Calculated properties

Q: What does HSEsol give for the (10-10) surface of Cd5ZnTe6 in P31m (film thickness 20.4 Å)?
A: The calculated minimum direct energy gap is 1.865 eV.

Task: estimate the rVV10 result for a 2D sheet of SbSe2 in C2/m (thickness of 2 layers).
Answer: calculated minimum direct energy gap 1.026 eV

Task: estimate the HSE03 result for HgZn4Te5 in Imm2.
Answer: calculated minimum direct energy gap 1.372 eV

Task: estimate the mBEEF result for the (010) surface of Ge3SiC4 in Cm (film thickness 16.3 Å) (remark: doubtful: the gap is so narrow that the bands may be crossed or inverted).
Answer: calculated minimum direct energy gap 0.035 eV

Task: estimate the HSEsol result for a 2D sheet of Hf3S2SeTe3 in R3 (thickness of 4 layers).
Answer: calculated minimum direct energy gap 1.165 eV

Q: What does HSE03 give for the (10-11) surface of LaBiO3 in R-3 (film thickness 10.2 Å)?
A: The calculated minimum direct energy gap is 3.695 eV.

Task: estimate the HSE06 result for the (010) surface of Sr2SnO2S2 in C2/m (film thickness 5.7 Å).
Answer: calculated minimum direct energy gap 2.531 eV

Q: What does HSE12s give for the (100) surface of orthorhombic ZnSnN2 in Pna21 (8.8 Å film)?
A: The calculated minimum direct energy gap is 0.948 eV.

Q: What does r2SCAN give for the (11-20) surface of Hg2Zn2SeTe3 in P3m1 (6.6 Å film)?
A: The calculated minimum direct energy gap is 1.700 eV.

Task: estimate the HSE06 result for the (11-20) surface of Sr2YSbO6 in R-3 (film thickness 8.8 Å).
Answer: calculated minimum direct energy gap 3.973 eV

Task: estimate the PBEsol result for the (010) surface of Mg2Cd2HgS5 in Cm (film thickness 4.1 Å).
Answer: calculated minimum direct energy gap 2.366 eV

Task: estimate the PBEsol result for the (11-20) surface of ScInN2 in P3m1 (film thickness 3.6 Å).
Answer: calculated minimum direct energy gap 1.308 eV